First-principles data

Q: What does transition-state theory on HSE06-D3(BJ)//r2SCAN+rVV10 give for the reaction O-H* + Hf(NMe2)4 → O-Hf(NMe2)3* + HNMe2 (Hf(NMe2)4 = tetrakis(dimethylamido)hafnium) at a full inhibitor layer of (dimethylamino)dimethyl(3,3,3-trifluoropropyl)silane (bound by SiMe2(C2H4CF3)(NMe2) + H* → SiC5H10F3* + C2H7N; 1.7 per nm²) on amorphous HfO2 film surface with an areal OH density of 6.7/nm² (1.19 nm² supercell, gas pressure 10 Pa) (remark: not checked against measurements; a surface atom is drawn up, over an unknown barrier; from a constrained structure, not a true saddle; one patch of a glass that a learned potential made; the top may be a constrained point on the way into the layer; with estimated vibrations)?
A: The Arrhenius activation energy of the reaction from the adsorbed state (250 °C) is 1.16 eV, the log10 of the rate constant of the reaction from the adsorbed state in s⁻¹ (250 °C) is -1.9, the log10 of the reverse rate constant in s⁻¹ (250 °C) is 7.2 and the log10 of the reaction probability per collision (250 °C) is -13.9.

Task: estimate the transition-state theory on rev-vdW-DF2//r2SCAN+rVV10 result for the reaction ZnEt2 → ZnEt* + Et* (ZnEt2 = diethylzinc) at a full inhibitor layer of aniline (bound by aniline → C6H6N* + ½ H2; 4.5 per nm²) on clean TiN(100) surface (1.78 nm² supercell, gas pressure 10 Pa) (remark: not checked against measurements; the product can fall back, so it assumes a further step that takes 1 s; with estimated vibrations).
Answer: log10 of the net rate per site in s⁻¹, ignoring competing reactions (150 °C) -33.1, log10 of the net rate per site in s⁻¹, ignoring competing reactions (250 °C) -29.4 and log10 of the net rate per site in s⁻¹, ignoring competing reactions (350 °C) -26.8